First-principles data

According to r²SCAN+D4, 2H-GaS has a minimum splitting between the top two valence bands near the VBM of 0.97 eV, an effective hole mass m_h* along the direction of smallest mass of 0.22 m₀, an effective hole mass m_h* along the direction of largest mass of 2.54 m₀, an energy separation to the next band at the valence band maximum of 1.35 eV, a hole effective mass averaged in the layer plane of 2.54 m₀ and an energy of the lowest opposite-spin conduction state above the conduction band minimum of 0.00 eV.

At the r²SCAN+rVV10 level, In2ZrOF4 (space group Pnma, orthorhombic) shows a volume per atom of 17.5 A^3/atom.

According to r²SCAN+rVV10, KCu4P2 (space group R-3m) (wavelength: 633, thickness: 10) has a yellowness (b*) of -6, a C* (CIE L*C*h) of 7, a solar absorptance of a flat surface of 56 %, a luminous transmittance in daylight (10 nm film) of 42 %, a width of the hyperbolic energy window of 1.09 eV and a reflectivity difference ΔR between polarisations at λ = 633 nm of 4 points.

At the r²SCAN+rVV10 level, HgVO3 (space group P2_1/c, monoclinic) shows a minimum optical phonon frequency at q = 0 of 28 cm⁻¹, a highest phonon frequency at Γ with the non-analytical term correction of 1018 cm⁻¹ and a smallest principal static dielectric constant of 11.57.

According to linear response in PBEsol, Zr5Os (space group C2/m) has a dimensionless e-ph coupling constant of 0.87.

According to PBEsol, Nb12AlGe2Sb(211) (space group Fm-3, cubic) has a work function φ of 3.90 eV.

At the r²SCAN+D4 level, CdGeP2S6 (space group R3, rhombohedral) shows a minimum optical phonon frequency at q = 0 of 38 cm⁻¹, a highest phonon frequency at Γ with the non-analytical term correction of 593 cm⁻¹ and a smallest principal static dielectric constant of 19.03.

At the r²SCAN+rVV10 level, PdNb2Se6 (space group C2/m, monoclinic) shows a net spin moment of 0.00 μB/atom.